First-principles data

Crystal & Space group & Case & Theory & Remark & Result \\
\hline
germanium & Fd3̄m & cleavage along a (111) plane decorated with H interstitials, 7.16 H per nm² or 1 per primitive cell of the plane, neutral cell, cut between atomic planes 2.46 Å apart & r2SCAN meta-GGA & not checked against measurements; the electronic state may change as the cut opens; the guests' form in the crystal is probably only metastable & critical cleavage stress σc for rigid separation 5.98 GPa; relative change in cohesive strength (peak traction) vs. the pure crystal -64.7 % \\
silicon carbide & P6₃mc & decohesion between adjacent (0001) planes, 4H polytype, cut between atomic planes 1.89 Å apart, with Si outermost on one side and C on the other & r2SCAN+rVV10 on r2SCAN geometries & not checked against measurements & maximum traction under rigid separation (estimated at the r2SCAN peak-traction opening) 58.2 GPa \\
strontium titanate & Pm3̄m & decohesion between adjacent (100) planes, cubic perovskite structure, cut between atomic planes 1.95 Å apart, with Sr and O outermost on one side and Ti and O on the other & PBEsol on rescaled r2SCAN geometries & not checked against measurements; in r2SCAN the structure is unstable, or nearly so, even before it's strained & maximum traction under rigid separation (estimated at the r2SCAN peak-traction opening) 20.5 GPa \\
MgAl2O4 & Fd-3m & cleavage on the (311) plane, spinel structure, a cut that shares one atomic plane's atoms between the two sides, with O outermost on both sides & PBEsol on rescaled r2SCAN geometries & not checked against measurements; this cut was chosen for its relaxed work, and a flat one may break fewer bonds & maximum traction under rigid separation (estimated at the r2SCAN peak-traction opening) 36.5 GPa \\
CdTe & F-43m & cleavage on the (111) plane, cut between atomic planes 2.84 Å apart, with Cd outermost on one side and Te on the other & PBEsol on rescaled r2SCAN geometries & not checked against measurements; may be of another magnetic state & maximum traction under rigid separation (estimated at the r2SCAN peak-traction opening) 8.04 GPa \\